NiAl2Cu3 intermetallic (Pmmm) was studied in HSE, where its calculated electronic band gap equals 0.00 eV. Within HSE, SrRuTeO6 (P312) is found to have a calculated electronic band gap of 1.93 eV.